[RPBE at r2SCAN's lattice] beta-silicon nitride, complex of a Si antisite on the N site and a Ti substitutional on Si (Si_N–Ti_Si), Cs-symmetric defect, net charge +2 (remark: the ground state's spin is unsure): minimum Si-N bond distance at the defect site = 1.672 Å